Calculated properties

Within r2SCAN on a learned potential's geometries, one chlorine atom introduced into the amorphous Ta$_{50}$C$_{25}$N$_{25}$ structure (mean over cells) (remark: a learned potential made the glass) is found to have an average hopping distance along the lowest-barrier endless path of 1.2 Å.